Simulation summary

Calculations on SrAg6F8 (R-3) (-3% uniaxial strain along [1-100]) with DFT (r2SCAN) (remark: doubtful) yield a static permittivity of 10.1.